Computed values

Formula & Space group & System & Method & Remark & Result \\
\hline
amorphous Y$_{2}$O$_{3}$ network & - & one H2 molecule, static geometry at the minimum-energy site of one simulation cell, centre 1.78 Å from the closest atom of the guest-free glass, closest contact H···O = 1.99 Å & r2SCAN+rVV10 & a learned potential made the glass; bonds of the glass change; for the intact gas, which may also react with the glass; counted from a lower form of the glass & sum of the net Bader charges of the molecule's atoms -0.06 e; molecular bond length 0.767 Å; largest atomic displacement u$_{max}$ (glass atoms only) 1.15 Å; E$_{strain}$ (glass) 0.05 eV \\
Al$_{3}$Sc & No. 221 & L1₂ structure, uniaxial-stress compression along [110] & DFT-r2SCAN & past the first instability in r2SCAN & lateral strain ε$_{lat}$ parallel to [001] at 18% axial shortening 3.3 %; lateral strain ε$_{lat}$ parallel to [001] at 20% axial shortening 4.0 %; lateral strain ε$_{lat}$ parallel to [001] at 22% axial shortening 4.9 %; lateral strain ε$_{lat}$ parallel to [001] at 24% axial shortening 5.5 %; lateral strain ε$_{lat}$ parallel to [001] at 26% axial shortening 5.9 %; lateral strain ε$_{lat}$ parallel to [001] at 28% axial shortening 6.8 % \\
N$_{3}$Nb$_{4}$ & No. 139 & lithium diffusing by the vacancy mechanism, Nb-site substitutional–vacancy pair, vacancy also on the Nb site & PBEsol on r2SCAN geometries & not checked against measurements & solute–vacancy binding enthalpy at 0 K (positive when the pair is bound) -0.03 eV \\
ordered Hf$_{0.5}$Zr$_{0.5}$O$_{2}$ & No. 7 & pair made of zirconium-site lanthanum and zirconium-site yttrium (La$_{Zr}$–Y$_{Zr}$), polar orthorhombic phase, Hf and Zr in alternate (001) planes, charge -1, spin 1/2, about C1 symmetry, nucleus: Hf with 7 O at 2.03 to 2.26 Å, 2.06 Å from the atom with the most spin & DFT-HSE06 & this charge is never the stable one & spin density integrated over the atom's Voronoi cell -0.013 electrons; site-projected net spin of s character (PAW sphere) -0.001 electrons; l = 1 component of the spin population in the atom's PAW sphere -0.001 electrons; integrated d spin density inside the atomic PAW sphere -0.013 electrons \\
theta-Al2O3 & C2/m & N on O's site next to a vacancy of O, in the lowest form on its migration path & DFT-PBEsol & a rival form or path lies close; not checked against measurements & relaxation volume in charge state -1 with the Fermi level at the valence band maximum 1.6 Å3; relaxation volume at charge -1, Fermi level at the bottom of the conduction band -5.6 Å3 \\
CH$_{3}$O(ads) on Ir(100) & - & periodic surface cell of 1.19 square nanometres & rev-vdW-DF2 & a forced packing, past saturation & average formation energy per adsorbate at a coverage of 10.9 nm⁻², relative to gas-phase CH$_{4}$, H$_{2}$O and H$_{2}$ 1.40 eV \\
surface Co(CO)$_{4}$ splitting into Co(CO)$_{3}$ and CO, all adsorbed, on Co/Si-terminated CoSi(100) precovered with 3.4 CO per nm² & - & periodic surface cell of 1.17 square nanometres & r2SCAN+rVV10//rev-vdW-DF2 & the same calculation in rev-vdW-DF2 missed its lab check on clean surfaces' barriers; only an estimate, as no saddle converged; the slab's lower magnetic state isn't used & E$_{TS}$ − E(gas-phase reactant) -2.75 eV \\
amorphous In-Ga-O with In:Ga = 2:1 & - & O atom (bonded to 2 In and 1 Ga; 3.97 Å from the defect) at an O vacancy holding one H (charge +1; as H on metal; the missing O was bonded to 4 In; nearest metals In at 2.1 Å, In at 2.1 Å, In at 2.4 Å, In at 2.5 Å and Ga at 3.4 Å) & LAK on r2SCAN geometries & such values missed their lab check; a learned potential made the glass & C_Q(¹⁷O) 4.72 MHz \\
hydroxylated monoclinic HfO2(-111), with 2.3 terminal OH and 2.3 bridging OH per nm² & - & surface Hf atom (bonded to 6 O, and to N of the adsorbate; 1.5 Å below the adsorbate-free surface's top heavy atom; one of 2 alike) beside the adsorbed product of the step O-Hf(NEtMe)3* + O → O-Hf(NEtMe)2(NMeCHMe)* + OH (earlier: Hf(NEtMe)4 binds at O-H and loses NEtMe as HNEtMe), coverage 0.76 per nm² & r2SCAN on r2SCAN+rVV10 geometries & the product may have lower forms; less sure, as electrons probably drifted into a level that the hole pulls down & Hf Bader charge (core-hole state, incl. hole charge) 2.62 e; spin magnetic moment localised on the hafnium site with the core-level vacancy present 0.37 Bohr magnetons \\
bromine-doped ZnTe (F-43m) with a dopant concentration of 5.6×10²⁰ atoms/cm³ (3.12% of the tellurium replaced) & - & neutral dopant repeated periodically, cell clamped at the dopant-free r2SCAN+rVV10 lattice, SO coupling ignored & LAK on r2SCAN geometries & not checked against measurements & ΔE$_{V}$ on doping (host-core aligned) -0.067 eV; spectral weight P$_{Km}$(k) of the valence band edge state 97 %; fraction of the valence band edge state on bromine 0.6 %; E$_{C}$(doped) − E$_{C}$(undoped) with the host cores aligned -0.245 eV; spectral weight retained by the conduction band edge 64 %; Br contribution to the conduction band minimum 3.7 % \\
reaction HfCp2Cl2* + SiH3* → HfCp2Cl* + SiH3Cl* on Si-terminated HfSi(210) (axes b < c < a) & - & - & harmonic transition-state theory on optB88-vdW//rev-vdW-DF2 & the same calculation in rev-vdW-DF2 missed its lab check on barriers; only an estimate, as no saddle converged & log10(k$_{f}$/s⁻¹) at 200 °C, per site at unit coverages -0.9; log10(k$_{f}$/s⁻¹) at 300 °C, per site at unit coverages 1.3; log10(k$_{f}$/s⁻¹) at 400 °C, per site at unit coverages 2.9; log₁₀(k_−1/s⁻¹), reverse step, per site with θ = 1 for each reacting adsorbate, T = 300 °C 6.3 \\
reaction Ni(tmeda)Cl2* → NiCl2* + tmeda* on Ni/Si-terminated NiSi(111) precovered with 2.6 Si per nm² & - & 1.54 nm² cell, tmeda: tetramethylethylenediamine & optB88-vdW//rev-vdW-DF2 & the same calculation in rev-vdW-DF2 missed its lab check on clean surfaces' barriers; the saddle has no imaginary mode on a rigid slab; the surface itself rearranges; the clean surface's value is doubtful; DFT didn't follow the whole path; further bonds break past the saddle; it binds differently on the clean surface & difference in gas-referenced transition-state energy between the covered and clean surfaces (covered − clean) 0.61 eV \\
diamond(100)-2×1 with two H per surface dimer, one on each atom & - & etch step H2O2(g) → H2O (near the surface, with no covalent bond to it) + O (on a further C and a further H), with the surface's C-H parted (the first reaction of H2O2 near the C-C dimer bond of (*C)2(*CH)CH), in-plane supercell area: 1.01 nm2 & transition-state theory on rev-vdW-DF2//r2SCAN+rVV10 & r2SCAN+rVV10 missed its lab check on barriers; another bond may react more easily; its electronic state is in doubt & log10 of the reaction rate per free site (s⁻¹) from the gas at 1 Torr and 25 °C -14.4; log10 of the reaction rate per free site (s⁻¹) from the gas at 1 Torr and 250 °C -6.7; log10 of the reaction rate per free site (s⁻¹) from the gas at 1 Torr and 600 °C -2.4; log10 of the first-order rate constant in s⁻¹ for reaction of the adsorbed reactant at 25 °C -6.9 \\
aqueous-phase hydrolysis of the In-P linkage by water in the In(OH)$_{2}$(H$_{2}$O)-PH$_{2}$ cluster representing InP & - & 1 extra explicit H2O, pure water, hydrolysis & DLPNO-CCSD(T)/CBS//B3LYP-D4 plus ωB97M-V/SMD solvation & this method missed its lab check; includes the metal's uptake of water; the metal may hold too few waters & ΔG of the product complex vs. separated reactants (25 °C) 34.6 kJ/mol \\
near-interface O vacancy in HfSiO$_{4}$/Si(001) & - & lower Si(001) face, interface 2 with a-HfSiO$_{4}$, site 2.9 Å into the HfSiO$_{4}$, bonded to 3 Hf & DFT-HSE06 & one site in one model; one charge is only metastable; includes a wider rearrangement of the stack; the carrier is trapped on other atoms nearby; not converged with the cell's size; this method missed its lab check & energy of the +1/0 charge transition level above the valence-band maximum of silicon -0.15 eV; depth of the (+1/0) transition level below the Si conduction band edge 1.28 eV; thermodynamic transition level ε(+1/0) relative to the valence band maximum of amorphous HfSiO$_{4}$ 3.11 eV; E$_{C}$ − E$_{t}$ (+1/0, a-HfSiO$_{4}$) 2.79 eV \\
a 6-layer stack of WSe2 in AbA CaC BcB CaC AbA BcB stacking & - & sites lettered from the bottom, anions in capitals & r2SCAN+rVV10 & not checked against measurements & average electrostatic potential at the atoms of layer 2 relative to those of layer 1 (layers numbered from the bottom) 55.5 mV; interlayer electron transfer from layer 1 up to layer 2 -1.52 ×10¹² cm⁻²; average electrostatic potential at the atoms of layer 3 relative to those of layer 2 (layers numbered from the bottom) 48.8 mV; interlayer electron transfer from layer 2 up to layer 3 -1.49 ×10¹² cm⁻²; average electrostatic potential at the atoms of layer 4 relative to those of layer 3 (layers numbered from the bottom) -48.6 mV; interlayer electron transfer from layer 3 up to layer 4 1.50 ×10¹² cm⁻² \\